Simulation summary

## tetragonal Ba2HfZrO6 in P4/mmm, tetragonal
PBEsol results
E_form: -3.47 eV/atom

## SiGe in P-6m2
GFN1-xTB (tight binding) results
incompressibility: 76 GPa

## tetragonal TiMn4Al8 in I4/mmm, tetragonal
BLYP results
near-Fermi-level density of states (DOS, window half-width ≈ 0.4 eV): 0.818 states/eV per atom

## V3CrO6 in C2
PBE+U results
maximum local spin moment: 2.940 μ_B

## rhombohedral CrMoC2 in R-3m, rhombohedral, +2% biaxial (0001) strain at constant perpendicular cell length
LDA results
near-Fermi-level density of states (DOS, window half-width ≈ 0.2 eV): 0.511 states/eV per atom
⟨vF⟩: 3.725 10⁵ m/s
spin polarisation of the electronic states near the Fermi level: 25.19 %
maximum local spin moment: 2.047 μ_B

## rhombohedral BiSbTe3 in R3m, rhombohedral
PET-MAD-S 1.6+D3(BJ) (machine-learned potential) results
E_form: -0.22 eV/atom

## hexagonal Cd3BiPAs2 in P-6m2, hexagonal
MACE-MPA-0 (machine-learned potential) results
atomic volume: 31.7 Å³/atom

## rhombohedral Ca3ZnO4 in R-3m, rhombohedral
LDA (VWN) results
theoretical lowest direct bandgap: 3.223 eV

## trigonal MgCdZnO3 in P3m1, trigonal
PBE results
E_form: -1.68 eV/atom

## RuCo3 in R-3m, -2% biaxial strain in the (0001) plane
PBEsol results
atomic volume: 10.9 Å³/atom

## tetragonal BaPdCdGa2 in P4/nmm, tetragonal
MACE-MPA-0 (machine-learned potential) results
incompressibility: 46 GPa

## SiPb in P63mc, at 2 GPa
PBEsol results
near-Fermi-level density of states (DOS, window half-width ≈ 0.2 eV): 0.078 states/eV per atom

## GeSi2N4 in Cc, -2.25% biaxial strain in the (001) plane, other dimensions held
PET-OMat-S (machine-learned potential) results
strain energy: 19.07 meV per atom
mean biaxial stress (tension positive): -13.74 GPa

## wolframite-type MgWO4 in P2/c
PBEsol results
remark: doubtful
directional harmonic mean hole mass ⟨1/mh*⟩⁻¹: 2.444 m0

## trigonal Mg3Zn3S5Se in P3m1, trigonal
PBEsol results
ρ_calc: 4.130 g cm⁻³
average distance from each atom to its closest neighbor: 2.554 Å
unit-cell edge length a: 3.640 Å
c-axis lattice parameter: 17.81 Å
average nearest-neighbor distance at the 6-coordinate Zn site: 2.545 Å

## monoclinic Au2PbS3 in Cc, monoclinic
optB86b-vdW results
electron effective mass: 0.35 m0